Formula & Space group & System & Method & Remark & E$_{ads}$(dissociated H$_{2}$, adjacent fragments, MLIP//MLIP) [eV] \\
\hline
HfGaGe & Cmcm & (010) surface plane & PET-MAD, on structures that it relaxed and DFT didn't & on (010), next to Ge and Hf & 0.12 \\
LiRhAl$_{2}$ & Fm$\bar{3}$m & (111) surface plane & PET-MAD, on structures that it relaxed and DFT didn't & on (111), next to Al, Li and Rh & -0.51 \\
SnO$_{2}$ & Pbcn & (100) surface plane & PET-MAD, on structures that it relaxed and DFT didn't & on (100), next to O and Sn & -1.10 \\
YbRhGaGe & Pnma & (001) surface plane & PET-MAD, on structures that it relaxed and DFT didn't & on (001), nearest to Ga and Ge & -0.17 \\